First-principles data

At the r²SCAN+rVV10 with HSE06 band edges level, the TiB2(0001)/Ba4As2O(001) interface, coincidence cell 3 (remark: this method failed a lab check: a barrier's change between two metals on one substrate) shows a Schottky barrier to the conduction band of 1.03 eV and a Schottky barrier to the valence band of 0.105 eV.
According to r²SCAN+rVV10, CaTe(100)/ZnAl2S4(100) has a separation work of 0.262 J/m², a minimum distance across the interface d_min of 2.71 angstrom and a dipole potential step across the interface of -0.759 eV.
According to r²SCAN+rVV10 with HSE06 band edges, CdAs2(100)/InP(111)A, coincidence cell 2 has a ΔEv (CdAs2 relative to InP) of 0.154 eV and a ΔEc (CdAs2 relative to InP) of -0.318 eV.
According to r²SCAN, tetragonal yttrium thorium nitride (YThN2) [#123] has a first-stage gravimetric Cu uptake capacity of 24.3 %.
According to r²SCAN+rVV10 with HSE06 band edges, Fm-3m TiN(100) on Pmc21 ScAlN2(100) [wurtzite (11-20)] (remark: this method failed a lab check: a barrier's change between two metals on one substrate) has a Schottky barrier to the conduction band of 1.57 eV and a Schottky barrier to the valence band of 2.64 eV.
According to r²SCAN, the interface between PtRe and amorphous HfO2 (remark: a learned potential made the glass) has a vacuum work function of the separated metal slab of 4.89 eV and a work of separation with slabs frozen at the interface geometry of 2.04 J/m².
At the r²SCAN+rVV10 with HSE06 band edges level, SrHCl(001)/RbErS2(0001) (remark: 4f levels left out) shows a ΔEv (SrHCl relative to RbErS2) of -4.58 eV and a ΔEc (SrHCl relative to RbErS2) of -2.70 eV.
According to HSE06 with spin–orbit coupling, In0.25Al0.375Ga0.375As/In0.4375Ga0.5625As0.5625P0.4375 on InP(001) has a ΔEc (In0.4375Ga0.5625As0.5625P0.4375 relative to In0.25Al0.375Ga0.375As) of -0.204 eV, a ΔEv (In0.25Al0.375Ga0.375As relative to In0.4375Ga0.5625As0.5625P0.4375) of -0.0379 eV, a calculated band gap of In0.25Al0.375Ga0.375As of 1.19 eV and a calculated band gap of In0.4375Ga0.5625As0.5625P0.4375 of 0.944 eV.
According to r²SCAN+rVV10 with HSE06 band edges, the Ag(111)/SrZnO2(001) interface (remark: this method failed a lab check: a barrier's change between two metals on one substrate) has a Schottky barrier to the conduction band of 0.966 eV and a Schottky barrier to the valence band of 2.89 eV.
According to r²SCAN+rVV10 with HSE06 band edges, Fm-3m Al(111) on Pnma K2SO4(001) (remark: this method failed a lab check: a barrier's change between two metals on one substrate) has a Schottky barrier to the conduction band of 2.84 eV and a Schottky barrier to the valence band of 4.74 eV.
According to r²SCAN+rVV10 with HSE06 band edges, CuZn(110) on ZnO(10−10) (wurtzite structure) has a Schottky barrier to the conduction band of 0.324 eV.
According to r²SCAN+rVV10 with HSE06 band edges, Pm-3m SrTiO3(100) on R-3m LiCoO2(10-14) has a ΔEv (SrTiO3 relative to LiCoO2) of -0.710 eV and a ΔEc (SrTiO3 relative to LiCoO2) of -1.63 eV.
At the r²SCAN level, the interface between Y and amorphous ZrO2 (remark: a learned potential made the glass) shows a vacuum work function of the separated metal slab of 3.14 eV.
According to r²SCAN+rVV10 with HSE06 band edges, the Yb(111)/cubic C(111) interface (remark: this method failed a lab check: a barrier's change between two metals on one substrate) has a Schottky barrier to the conduction band of 4.10 eV and a Schottky barrier to the valence band of 1.20 eV.
At the r²SCAN+rVV10 level, NiTe2(0001)/TiAlN2(001) [rock salt (100)] shows a separation work of 1.43 J/m², a minimum distance across the interface d_min of 2.81 angstrom and an interfacial contact potential of 3.02 eV.
According to r²SCAN+rVV10 with HSE06 band edges, a vertical ZrS3/SnS heterostructure of monolayers has a ΔEc (ZrS3 relative to SnS) of -1.52 eV.
According to r²SCAN+rVV10, bilayer PdTeI2 has an interfacial work of separation of 0.307 J/m², a ks of 16.0 GPa/nm and an interlayer gap measured between outermost atom centers of 1.39 angstrom.
According to r²SCAN+rVV10, P21/c Ag2SiS3(001) on P213 RuSi(100) has a separation work of 1.69 J/m², a minimum distance across the interface d_min of 2.38 angstrom and a dipole potential step across the interface of 0.263 eV.
At the r²SCAN+rVV10 level, rhombohedral CuAlO2(01-12)/CaF2(110) shows a separation work of 0.709 J/m², a minimum distance across the interface d_min of 1.90 angstrom and a dipole potential step across the interface of 2.03 eV.
According to r²SCAN, the interface between GaSi3 and amorphous ZrO2 (remark: a learned potential made the glass) has a vacuum work function of the separated metal slab of 4.59 eV and a work of separation with slabs frozen at the interface geometry of 1.80 J/m².
At the r²SCAN level, rosiaite-type strontium metaantimonate shows an E_form of -2.08 eV/atom.
At the r²SCAN+rVV10 level, 1T'-MoTe2(001)/Ni3Si(110) shows a separation work of 1.95 J/m², a minimum distance across the interface d_min of 2.45 angstrom and an interfacial contact potential of 0.237 eV.
At the r²SCAN+rVV10 level, CuSbS2(001)/ZnO(10-10) shows a separation work of 0.714 J/m², a minimum distance across the interface d_min of 2.21 angstrom and a dipole potential step across the interface of -0.245 eV.
According to HSE06 with r²SCAN's spin-orbit shift, a vertical MoSeS/SnSe2 heterostructure of monolayers has a calculated band gap of SnSe2 of 1.45 eV and a calculated band gap of MoSeS of 1.94 eV.